Computed values

Q: What does r2SCAN give for monoclinic TlSr<sub>2</sub>NbO<sub>6</sub> [P2<sub>1</sub>/c]?
A: The electron mass (at 11° from the normal to the ab plane) is 0.40 m_e, the electron mass (along b) is 0.47 m_e and the electron mass (at 11° from a) is 0.53 m_e.

Q: What does r2SCAN give for BaAu2Al2 [I4/mmm]?
A: The volume is 23.5 Å³/atom.

Q: What does HSE06 give for ordered Rb$_{0.2}$K$_{0.8}$Cl [C2/m]?
A: The calculated band gap is 6.53 eV.

Q: What does r2SCAN+rVV10 give for monoclinic C<sub>12</sub>H<sub>6</sub>O<sub>3</sub> [C2/c]?
A: The distance to the next valence band is 0.05 eV.

Q: What does r2SCAN+U give for orthorhombic CaCrF<sub>5</sub> [P2<sub>1</sub>2<sub>1</sub>2<sub>1</sub>]?
A: The field gradient Vzz (Ca) is -3.51 ×10²¹ V/m², the field gradient's asymmetry (Ca) is 1, the quadrupole coupling size (Ca) is 3.46 MHz, the highest NQR line (Ca) is 0.663 MHz, the field gradient Vzz (Cr) is -4.92 ×10²¹ V/m² and the field gradient's asymmetry (Cr) is 0.14.

Task: estimate the r2SCAN result for tetragonal LiYOTe [P4/nmm].
Answer: distance to the next valence band 0.05 eV

Q: What does r2SCAN give for Ti12Sn3Sb [Pmmm]?
A: The states at Fermi level with spin-orbit coupling is 0.78 per eV per atom.

Task: estimate the r2SCAN result for PdSbF6 [Fm-3m].
Answer: wavelength (dip in reflectance) 590 nm and reflectance (dip in reflectance) 1 %